Simulation summary

Task: estimate the rSCAN result for CdZnO2 in Cm.
Answer: calculated maximum gap around the Fermi energy 0.380 eV and calculated energy gap between occupied and unoccupied states 0.380 eV

Q: What does vdW-DF-cx give for W substituting for Pt in PtCoO2 in R-3m (1 in 7) (remark: doubtful: differences from other cells or methods may come from unequal k-meshes, smearings or other settings)?
A: The largest atomic spin magnetic moment is 0.714 Bohr magnetons.

Q: What does r2SCAN+D3(BJ) give for a (110) slab of B1 ScSe (3.8 Å thin film)?
A: The density of states within about 0.2 eV of the Fermi energy is 0.947 states/eV per atom.

Q: What does r2SCAN give for a neutral C interstitial in Y4SnBi2 in I-42d (28-atom cell, from the pure elements)?
A: The E_form is 0.86 eV.

Q: What does r2SCAN+SOC give for Y4AuGaO in P21/m?
A: The density of states within about 0.4 eV of the Fermi energy is 0.350 states/eV per atom.

Task: estimate the LDA (VWN) result for O replacing N in Co3CdN in Pm-3m (O doping level: 25%).
Answer: density of states within about 0.4 eV of the Fermi energy 1.133 states/eV per atom, spin polarisation in the vicinity of the Fermi level -43.27 %, total spin magnetic moment of the cell 11.82 Bohr magnetons and largest atomic spin magnetic moment 1.040 Bohr magnetons

Q: What does HSE06 give for a (010) slab of Cs2Li3I5 in C2/m (7.0 Å thin film)?
A: The surface energy γ is 0.12 J/m2.

Task: estimate the PBEsol result for Pb replacing Hf in Hf2Zr5NbN8 in P2/m (1 out of 4).
Answer: density of states within about 0.4 eV of the Fermi energy 0.323 states/eV per atom

Q: What does PET-OMAD-S (machine-learned potential) give for CuGeP2 in I-42d?
A: The enthalpy of formation is -0.05 eV per atom.

Task: estimate the PBEsol result for the (010) surface of Ta2Mo2C3 in C2/m (4.6 Å film) (remark: doubtful).
Answer: density of states within about 0.2 eV of the Fermi energy 0.630 states/eV per atom

Q: What does HSE06 give for the neutral Mg self-interstitial in Ca2MgPt7P3 in I-4m2 (26-site supercell)?
A: The density of states within about 0.4 eV of the Fermi energy is 0.230 states/eV per atom.

Q: What does HSE06 give for Be replacing As in TaAs in I41md (1 out of 18)?
A: The substitutional energy is 3.15 eV.